Computed values

Calculations on HfCl4 adsorbed on amorphous SiO2 with 4.1 Si-CH3 per nm² (coverage 0.69 per nm², reacted: split into HfCl3 (on O) and Cl (on Si), 1 Hf-Cl bond opened) with r2SCAN+rVV10 (remark: not checked against measurements; one small patch, and a learned potential made the glass; other products may be lower) yield a reactive adsorption energy from the gas (negative if exothermic) of -1.33 eV.
With ωB97M-V//r2SCAN+rVV10, we obtain for SiH2 on the 2×1 Si(100) surface, each dimer half OH- and half H-terminated, with the OH ends all on one side of the row (coverage 0.85 per nm², reacted: SiOH3 (with OH from the surface, on Si)) (remark: not checked against measurements; other products may be lower) a reactive adsorption energy from the gas (negative if exothermic) of -2.93 eV.